Calculated properties

W2V2S5Te3 (P3m1), neutral Te vacancy (site 2 of 3), 36-atom cell, from the pure elements
functional: rVV10
defect formation enthalpy ΔHf: 1.2 eV

Na2S2O7 (P-1, #2), neutral oxygen-site vacancy (site 7 of 7), 44-atom cell, from the pure elements
functional: r2SCAN+D3(BJ)
defect formation enthalpy ΔHf: 2.5 eV

Ga5AlN3P3 (Cm, #8), neutral gallium-site vacancy (next to 1 N), 36-atom cell, from the pure elements
functional: PBEsol
defect formation enthalpy ΔHf: 3.1 eV

La2Cu4AlSn3 (P-4m2, #115), neutral copper-site vacancy (site 2 of 3), 30-atom cell, from the pure elements
functional: PBEsol
defect formation enthalpy ΔHf: 0.7 eV

MgZn2Se2Te (P3m1), neutral Te-on-Se antisite (site 3 of 4), 48-atom cell, from the pure elements
functional: PBEsol
defect formation enthalpy ΔHf: 1.0 eV

MoNiB2 (P2_1/m, #11), neutral carbon interstitial defect, 32-atom cell, from the pure elements
functional: BEEF-vdW
remark: doubtful: it includes the strain energy of another functional's geometry
defect formation enthalpy ΔHf: 3.6 eV

ordered In0.25Ga0.5Al0.25P (P3m1, #156), neutral aluminum-site vacancy, 32-atom cell, from the pure elements
functional: PET-OMat-S (machine-learned potential)
defect formation enthalpy ΔHf: 4.4 eV

ordered Ga0.875Al0.125Te0.125Se0.875 (P3m1, #156), neutral tellurium on the selenium site (site 7 of 7), 48-atom cell, from the pure elements
functional: rVV10
defect formation enthalpy ΔHf: 0.5 eV

ordered Sn0.5Ge0.5 (P2_1, #4), neutral tin-site vacancy (site 3 of 3), 24-atom cell, Sn-rich
functional: PBEsol
defect formation enthalpy ΔHf: 1.7 eV

SrCuGe (P-6m2, #187), neutral helium interstitial defect, 24-atom cell, from the pure elements
functional: r2SCAN+D3(BJ)-ATM+SOC
defect formation enthalpy ΔHf: 0.9 eV

Ba3NiSb2O9 (P-3m1), neutral Cu interstitial, 30-atom cell, from the pure elements
functional: PBEsol
defect formation enthalpy ΔHf: 2.6 eV

TiTaB3 (Cmcm, #63), neutral tantalum on the titanium site, 50-atom cell, from the pure elements
functional: r2SCAN+SOC
remark: doubtful: it includes the strain energy of another functional's geometry
defect formation enthalpy ΔHf: 0.8 eV

La2Pd2Bi (P4/mbm, #127), neutral lanthanum-site vacancy, 30-atom cell, from the pure elements
functional: PET-OMAD-S (machine-learned potential)
defect formation enthalpy ΔHf: 3.2 eV

Sr2CaPt6PdB2 (P-1, #2), neutral platinum-site vacancy, 36-atom cell, from the pure elements
functional: PET-MAD-S 1.6 (machine-learned potential)
defect formation enthalpy ΔHf: 2.3 eV

Pd7Te (Fm-3m), neutral Te vacancy, 32-atom cell, Te-rich
functional: optB86b-vdW
remark: doubtful: it includes the strain energy of another functional's geometry
defect formation enthalpy ΔHf: 2.1 eV

Ca2YAu3 (Cmmm, #65), neutral calcium-site vacancy, 24-atom cell, from the pure elements
functional: PET-MAD-S 1.6 (machine-learned potential)
defect formation enthalpy ΔHf: 1.4 eV

Mg5Ta3N8 (R-3m), neutral Mg-on-Ta antisite, 32-atom cell, from the pure elements
functional: HSE06
remark: doubtful: it includes the strain energy of another functional's geometry
defect formation enthalpy ΔHf: 2.9 eV

K3Ag2F7 (Ccce, #68), neutral fluorine-site vacancy (site 2 of 3), 24-atom cell, from the pure elements
functional: vdW-DF-cx
remark: doubtful: it includes the strain energy of another functional's geometry
defect formation enthalpy ΔHf: 3.2 eV

ordered In0.75Al0.25As0.5Sb0.5 (Pmm2, #25), neutral aluminum-site vacancy, 32-atom cell, from the pure elements
functional: PET-OMat-S (machine-learned potential)
defect formation enthalpy ΔHf: 2.5 eV

La2IrNi4Sb3 (P-4m2), neutral La vacancy, 30-atom cell, from the pure elements
functional: r2SCAN
defect formation enthalpy ΔHf: 4.3 eV

MgCdZnO3 (C2/m, #12), neutral cadmium on the magnesium site, 36-atom cell, from the pure elements
functional: vdW-DF3-opt1
remark: doubtful: it includes the strain energy of another functional's geometry
defect formation enthalpy ΔHf: 3.6 eV

InB3N4 (P3m1, #156), neutral boron-site vacancy (site 2 of 3), 32-atom cell, from the pure elements
functional: r2SCAN+D4
defect formation enthalpy ΔHf: 6.6 eV

Mg2ScCu9 (C2/m, #12), neutral copper-site vacancy (site 3 of 3), 36-atom cell, from the pure elements
functional: r2SCAN
defect formation enthalpy ΔHf: 1.1 eV

GeBi2Se4 (R-3m, #166), neutral germanium on the bismuth site, under +0.8% of biaxial strain in the (0001) plane (on the ordered crystal's own axes), 28-atom cell, from the pure elements
functional: r2SCAN
remark: doubtful: it includes the strain energy of another functional's geometry
defect formation enthalpy ΔHf: -0.5 eV